Calculations on B1 In1 P1 Sb1 (#160) with DFT (PBEsol) yield a lowest zone-center optical phonon frequency (negative if imaginary) of 62.83 cm-1.